Calculated properties

## β-Ti, at 10 GPa
DFT (PBEsol) results
density of states N(E) averaged over approximately EF ± 0.2 eV: 1.907 states/eV per atom
mean carrier speed at the Fermi energy: 3.429 10⁵ m/s

## ZrHfSe₂Te₂, freestanding sheet
WC results
remark: doubtful
density of states N(E) averaged over approximately EF ± 0.2 eV: 0.187 states/eV per atom

## ordered Zr₀.₅Hf₀.₅N [R3̄m, no. 166]
r2SCAN meta-GGA results
density of states N(E) averaged over approximately EF ± 0.2 eV: 0.305 states/eV per atom
mean carrier speed at the Fermi energy: 8.791 10⁵ m/s

## IrLaBa₂O₆ [R3̄, no. 148], -2.4% biaxial strain in the (0001) plane
rSCAN results
density of states N(E) averaged over approximately EF ± 0.2 eV: 0.348 states/eV per atom
degree of spin polarisation around EF: -100 %
maximum local spin moment: 1.197 μ_B

## Ni₃PtFe₂Mn₂ [Amm2, no. 38], +0.5% uniaxial strain along [100]
WC results
density of states N(E) averaged over approximately EF ± 0.2 eV: 0.880 states/eV per atom
degree of spin polarisation around EF: -31.15 %
maximum local spin moment: 3.113 μ_B

## VSi [Amm2, no. 38], -1% uniaxial strain along [001]
DFT (PBEsol) results
density of states N(E) averaged over approximately EF ± 0.2 eV: 0.545 states/eV per atom
mean carrier speed at the Fermi energy: 4.460 10⁵ m/s

## Hf₅CN₄ [C2/m, no. 12], -1% uniaxial strain along [010]
DFT (PBE) results
density of states N(E) averaged over approximately EF ± 0.2 eV: 0.277 states/eV per atom
strain energy per atom: 1.502 meV/atom
uniaxial stress (tension positive): -4.035 GPa

## ReWS₄, freestanding sheet
DFT (PBEsol) results
density of states N(E) averaged over approximately EF ± 0.2 eV: 0.528 states/eV per atom